W2O3S3 [Cmm2], at 2 GPa / DFT-PBE / electronic density of states near the Fermi level (within about 0.2 eV) 0.131 states/eV per atom
L12 PdCu3 [Pm-3m], +1% biaxial strain in the (111) plane / DFT-PBEsol / electronic density of states near the Fermi level (within about 0.2 eV) 0.379 states/eV per atom / Fermi velocity averaged over the Fermi surface 6.267 10⁵ m/s / strain-induced change in total energy 2.410 meV per atom / mean in-plane stress σ∥ (positive = tensile) 2.955 GPa
AlFe₂W [#225] / DFT-PBEsol (remark: not the ground state) / electronic density of states near the Fermi level (within about 0.2 eV) 0.798 states/eV per atom / Fermi velocity averaged over the Fermi surface 1.925 10⁵ m/s / spin polarization near EF 87.07 % / largest local magnetic moment (spin contribution) 0.507 μ_B
RuWO₄ [#65], biaxially strained by +2.4% in the (001) plane, cell otherwise fixed / DFT-PBEsol / electronic density of states near the Fermi level (within about 0.2 eV) 0.478 states/eV per atom